First-principles data

RuNiSi2 (P21) by DFT-PBEsol → Hill-averaged shear modulus GH 104.8 GPa, Young's modulus E in the Hill approximation 273.4 GPa, Hill-averaged Poisson ratio 0.304, longitudinal sound velocity vl (polycrystalline) 7.047 km s⁻¹, S-wave velocity of the polycrystalline material 3.740 km s⁻¹, elastic Debye temperature θD 544.1 K
MgCdGe2As4 (I-4, No. 82) by SevenNet-0+D3(BJ) (machine-learned potential) → Hill-averaged shear modulus GH 13.25 GPa, Young's modulus E in the Hill approximation 36.90 GPa, highest phonon frequency at q = 0 for the cell used in the calculation 275.7 cm⁻¹, enthalpy of mixing ΔH_mix from the I-42d end members CdGeAs2 and MgGeAs2 -4.120 meV per atom, Hill-averaged Poisson ratio 0.392, longitudinal sound velocity vl (polycrystalline) 3.925 km s⁻¹
Cd4ZnSe4S (Cm, No. 8) by PET-OMAD-S (machine-learned potential) → Hill-averaged shear modulus GH 17.44 GPa, Young's modulus E in the Hill approximation 47.27 GPa, highest phonon frequency at q = 0 for the cell used in the calculation 268.0 cm⁻¹, enthalpy of mixing ΔH_mix from the Cm end members Cd4ZnS5 and Cd4ZnSe5 5.537 meV per atom, Hill-averaged Poisson ratio 0.355, longitudinal sound velocity vl (polycrystalline) 3.763 km s⁻¹
Cs6TeSF2 (Fm-3m, No. 225) by SevenNet-0+D3(BJ) (machine-learned potential) → Hill-averaged shear modulus GH 4.05 GPa, Young's modulus E in the Hill approximation 11.29 GPa, highest phonon frequency at q = 0 for the cell used in the calculation 208.3 cm⁻¹